DFT results

- amorphous gallium zinc oxide (Ga:Zn = 1:2 in atomic ratio) with interstitial oxygen, site stable as a peroxide at charge 0, O coordinated by Ga (1.94 Å) and Ga (1.94 Å), its partner O by Zn (2.05 Å) and Zn (2.06 Å): HSE06 (relaxed in HSE06) (remark: a learned potential made the glass; not checked against measurements, and a related check on crystals missed; the RPA puts such levels lower in energy; one site in one model; a lower form exists; includes a lasting rearrangement of the glass) (0/2-) defect level below the bottom of the conduction band 1.57 eV
- interstitial hydrogen in amorphous SnO$_2$, sample-averaged: r²SCAN (remark: a learned potential made the glass; not checked against measurements; the RPA puts such levels lower in energy) +1/-1 charge-state transition level measured downward from the CBM (each charge at its preferred site, non-hydride configurations excluded at -1) -1.40 eV
- amorphous indium gallium oxide (In:Ga = 1:5 in atomic ratio) with interstitial oxygen, site whose q = 0 relaxed structure is a peroxide, cation distances 1.97 Å (Ga) and 2.01 Å (Ga) for one O, 1.95 Å (Ga) and 2.23 Å (In) for the other: r²SCAN (remark: a learned potential made the glass; not checked against measurements, and a related check on crystals missed; the RPA puts such levels lower in energy; one site in one model) (0/2-) defect level below the bottom of the conduction band 0.98 eV
- O-site vacancy in 1:2 In:Ga amorphous oxide (cation atomic ratio), site-averaged: r²SCAN (remark: a learned potential made the glass; not checked against measurements; the RPA puts such levels lower in energy; some of its traps are shallow in r2SCAN, and may ionise in a larger cell) (2+/0) defect level below the bottom of the conduction band -0.23 eV, position of the +2/0 charge-state transition below the conduction band bottom, once each charge state has taken any downhill hop -0.36 eV
- interstitial oxygen in low-density amorphous InGaZnO$_4$ (5.53 g/cm³), at a site where it rests at charge 0 as a peroxide ion, with O bonded to Zn at 2.06 Å, Ga at 2.28 Å, In at 2.38 Å, and O bonded to Zn at 2.01 Å, In at 2.19 Å: DD-PBE0 (remark: a learned potential made the glass; not checked against measurements, and a related check on crystals missed; a single hole may be bound too weakly; one site in one model) (0/-) defect level below the bottom of the conduction band 1.36 eV, (-/2-) defect level below the bottom of the conduction band 1.33 eV, (0/-) defect level above the top of the valence band 2.42 eV, (-/2-) defect level above the top of the valence band 2.44 eV
- amorphous indium zinc oxide (In:Zn = 5:1 in atomic ratio) with interstitial oxygen, where, in charge state 0, a peroxide bond joins an O with 2.13 and 2.21 Å bonds to In and an O with 2.14, 2.33 and 2.63 Å bonds to In: HISS (remark: a learned potential made the glass; not checked against measurements, and a related check on crystals missed; a single hole may be bound too weakly; one site in one model; includes a lasting rearrangement of the glass) (0/-) defect level below the bottom of the conduction band 0.32 eV
- oxygen vacancy in amorphous In–Mg–Zn–O (In:Mg:Zn = 3:1:2), site-averaged: HSE06 (remark: a learned potential made the glass; not checked against measurements; the RPA puts such levels lower in energy; leaves out sites that trap nothing, so probably too deep for the whole film; some of its traps are shallow in r2SCAN, and may ionise in a larger cell) (2+/0) defect level below the bottom of the conduction band -0.37 eV, position of the +2/0 charge-state transition below the conduction band bottom, once each charge state has taken any downhill hop -0.50 eV, E$_{CBM}$ − E(+2/0) with both charge states at the same site -0.17 eV
- interstitial H in amorphous In-Sn oxide (In:Sn = 9:1), 153-atom sample no. 2: r²SCAN (remark: a learned potential made the glass; not checked against measurements; the RPA puts such levels lower in energy; the trap may ionise in a larger cell) E$_C$ − ε(+1/-1) with each charge state at its lowest-energy site -1.28 eV
- one Cl atom replacing one O atom in amorphous In-Ga-Zn oxide (In:Ga:Zn atomic ratio 1:1:2), site-averaged: HSE06 (remark: a learned potential made the glass; not checked against measurements; some of its traps are shallow in r2SCAN, and may ionise in a larger cell) (+/-) defect level below the bottom of the conduction band -0.92 eV
- an O vacancy in amorphous In-Zn oxide (In:Zn = 1:2), 156-atom sample no. 5: HSE06 (relaxed in HSE06) (remark: a learned potential made the glass; not checked against measurements; the RPA puts such levels lower in energy) E$_C$ − ε(+2/0) with each charge state at its lowest-energy site -0.36 eV
- amorphous indium silicon oxide (In:Si = 14:1 in atomic ratio) with interstitial hydrogen, site-averaged: HSE06 (remark: a learned potential made the glass; not checked against measurements; the RPA puts such levels lower in energy) (+1/-1) transition level below the conduction band minimum (only hydride configurations counted for charge -1) -1.43 eV
- tetragonal BaTiO3 in P4mm, P on Ti's site: DD-RSH-CAM (remark: the perfect host is probably unstable at 0 K; this method missed its lab check) (+/0) defect level below the bottom of the conduction band 0.38 eV
- H atom trapped in an O vacancy in amorphous In-Ga-Sn-Zn oxide (In:Ga:Sn:Zn = 2:1:1:2), site-averaged: DD-PBE0 (remark: a learned potential made the glass; not checked against measurements; some of its traps are shallow in r2SCAN, and may ionise in a larger cell; at some sites another trap is over 1 eV lower) (+/-) defect level below the bottom of the conduction band -0.48 eV, position of the +1/-1 charge-state transition below the conduction band bottom, once each charge state has taken any downhill hop -0.53 eV
- an O vacancy in amorphous In-Ga-Zn oxide (In:Ga:Zn = 2:3:1), mean over samples: HISS (remark: a learned potential made the glass; not checked against measurements) E$_C$ − ε(+2/0) with each charge state at its lowest-energy site 0.13 eV
- O-site vacancy in 5:1 In:W amorphous oxide (cation atomic ratio), site-averaged: DD-PBE0 (remark: a learned potential made the glass; not checked against measurements; single trapped electrons weren't searched, and may be lower in hybrids; leaves out sites that trap nothing; at some sites another trap is over 1 eV lower) (2+/0) defect level below the bottom of the conduction band 0.31 eV, position of the +2/0 charge-state transition below the conduction band bottom, once each charge state has taken any downhill hop 0.14 eV, E$_{CBM}$ − E(+2/0) with both charge states at the same site 0.61 eV
- an O vacancy holding one H in amorphous In-Mg oxide (In:Mg = 5:1), mean over sites: HISS (remark: a learned potential made the glass; not checked against measurements; only 6 of 12 sites gave a value; leaves out sites that trap nothing, so probably too deep for the whole film; some of its traps are shallow in r2SCAN, and may ionise in a larger cell) (+/-) defect level below the bottom of the conduction band -0.78 eV, position of the +1/-1 charge-state transition below the conduction band bottom, once each charge state has taken any downhill hop -0.83 eV